Calculated properties

crystal & symmetry & case & theory & result \\
\hline
Al4Ga3As7 & R3m & +1.5% shear strain between [1-100] and [0001] & PBE & directional harmonic mean hole mass ⟨1/m_h*⟩⁻¹ 0.169 m0; E(ε) − E(0) 0.597 meV atom⁻¹; shear stress τ 0.542 GPa \\
In2NAs & R3m & - & PBEsol & DOS within ~0.2 eV of E_F 0.197 states/eV per atom; average Fermi velocity 3.639 10⁵ m/s \\